DFT results

RbLiMnF6 [Imma] by PBE+U → net magnetization 0.3 μB per atom
MgZn2S2Se [P3m1], +3% biaxial strain in the (0001) plane, other dimensions held by HSE06@PBE → computed smallest direct gap 2.412 eV
Ba2FeTaO6 (barium iron tantalate) [P4/mmm], collinear AFM, moments changing sign from one (110) plane to the next by HSEsol → net magnetization 0.0 μB per atom
Li2TaSbO6 [C2/m] by PBE+U → V/N 12 Å3/atom
CaSn3O4, 2D sheet by HSE06@PBE (remark: doubtful) → ionisation energy 4.3 eV
Sc2GaN3 [I4/mmm], lattice fixed to that of Sc2AlN3 by PBE → mean nearest-neighbour (NN) spacing 2.141 Å, average nearest-neighbor distance at the 6-coordinate Ga site 2.190 Å
half-Heusler TaFeSb by WC → orientationally averaged effective hole mass (harmonic average) 0.934 m_0, VRH shear modulus G 97.98 GPa, Young's modulus E in the Hill approximation 251.8 GPa, elastic stiffness coefficient c11 359.2 GPa, elastic stiffness coefficient c12 112.8 GPa
MoW6Co [P-6m2] by PBEsol → heat of formation 0.4 eV atom⁻¹
Fe3Rh [R-3m] by MACE-MPA-0 (machine-learned potential) → VRH shear modulus G 72.41 GPa, Young's modulus E in the Hill approximation 193.1 GPa, elastic stiffness coefficient c11 327.3 GPa, elastic stiffness coefficient c12 152.5 GPa, elastic stiffness coefficient c13 110.3 GPa, elastic stiffness coefficient c33 340.1 GPa
Sn2GeSeTe2 [P3m1], (0001)-plane biaxial strain: -0.5% by PBEsol (remark: doubtful: the gap is so narrow that the bands may be inverted) → electron band mass 0.10 m_0
Sb2S3 (antimony sulfide) [C2/m], under uniaxial strain of -4.5% in the [100] direction by GW (G0W0@PBE) → computed band gap Eg 1.2 eV; vs expt.: unstrained Sb2S3 (orthorhombic): band gap = 1.7 eV (0 K, approximate)
CdSnO3 [R32] by SevenNet-0 (machine-learned potential) → VRH shear modulus G 44.60 GPa, Young's modulus E in the Hill approximation 121.3 GPa, elastic stiffness coefficient c11 219.1 GPa, elastic stiffness coefficient c12 136.3 GPa, elastic stiffness coefficient c13 100.6 GPa, elastic stiffness coefficient c33 194.9 GPa
TiBiFe2O6 [R3], +4.5% biaxial strain in the (0001) plane by PBEsol → computed band gap Eg 0.0 eV
BiTe (bismuth monotelluride) [R-3m], (0001)-plane biaxial strain: +0.75% by PBEsol → near-Fermi-level density of states (DOS, window half-width ≈ 0.2 eV) 0.622 states/eV per atom, mean biaxial stress (tension positive) 0.407 GPa
WAl5 [P6322], -0.8% uniaxial strain along [0001] by r²SCAN → ⟨ε⊥⟩ 0.152 %
Ti2CrN3 [C2/c] by r²SCAN (remark: doubtful: it includes the strain energy of another functional's geometry) → heat of formation -1.5 eV atom⁻¹
Ni2MnGa [Fm-3m], (111)-plane biaxial strain: +3% by PBEsol → net magnetization 1.0 μB per atom; vs expt.: unstrained Ni2MnGa (Fm-3m): saturation moment per atom = 1.05 μB
LiLaZrTiO6 [P2/m] by r²SCAN → min. optical phonon freq. at Γ (imag. as negative) -255.0 cm-1
RuIrO4 [Cmmm] by LDA (VWN) → near-Fermi-level density of states (DOS, window half-width ≈ 0.2 eV) 0.470 states/eV per atom
VFe [Pm-3m] by SCAN (remark: doubtful) → net magnetization 0.3 μB per atom; vs expt.: saturation moment per atom = 0.49 μB (CuZn type, 0 K, ordered state)
ZrSSe [P3m1], on the lattice of SnSSe by MACE-MPA-0+D3(BJ) (machine-learned potential) (remark: without LO-TO splitting) → ω_max(Γ) 294 cm-1
α-sodium hydroxide by PBEsol+D3 → heat of formation -1.5 eV atom⁻¹; vs expt.: formation enthalpy = -425 kJ/mol, or -1.47 eV/atom (rhombic, 298 K)
CaSc2ZrO6 [P4/mmm] by PBE → computed smallest direct gap 1.460 eV
TiSiC2 [P63mc] by SevenNet-l3i5+D3(BJ) (machine-learned potential) → VRH shear modulus G 53.88 GPa, Young's modulus E in the Hill approximation 145.8 GPa, elastic stiffness coefficient c11 271.3 GPa, elastic stiffness coefficient c12 115.0 GPa, elastic stiffness coefficient c13 113.6 GPa, elastic stiffness coefficient c33 262.9 GPa
TaNF [P3m1] by PBE+D3(BJ) (remark: doubtful) → V/N 13 Å3/atom
paraelectric LN, (0001)-plane biaxial strain: +0.5% by PET-MAD-S 1.6 (machine-learned potential) → strain energy 0.443 meV per atom, mean biaxial stress (tension positive) 1.323 GPa
Ta2Ru2RhCo3 [C2/m] by LDA (VWN) → near-Fermi-level density of states (DOS, window half-width ≈ 0.2 eV) 1.005 states/eV per atom
GeSiCSn [P3m1] by PBE → a-axis length 3.748 Å, cell length c 6.237 Å, D_calc 5.065 g/cm3, mean nearest-neighbour (NN) spacing 2.117 Å
Pb3HfNb2O9 [Cmmm], +1% biaxial strain in the (100) plane by LDA → near-Fermi-level density of states (DOS, window half-width ≈ 0.4 eV) 0.309 states/eV per atom, strain energy 1.719 meV per atom, mean biaxial stress (tension positive) 2.315 GPa
Y2Sc5GaN8 [P4/mmm] by PBEsol → VRH shear modulus G 136.6 GPa, Young's modulus E in the Hill approximation 332.6 GPa, elastic stiffness coefficient c11 363.4 GPa, elastic stiffness coefficient c12 95.34 GPa, elastic stiffness coefficient c13 115.5 GPa, elastic stiffness coefficient c33 389.5 GPa
InAlN2 [I-42d] by PBE → a-axis length 4.742 Å, cell length c 9.275 Å, D_calc 5.409 g/cm3, mean nearest-neighbour (NN) spacing 1.981 Å, minimum nearest-neighbour distance for In 2.179 Å
VPt2Si3 [Pmc2_1], (001)-plane biaxial strain: +1.2% by PET-OMAD-S (machine-learned potential) → V/N 14 Å3/atom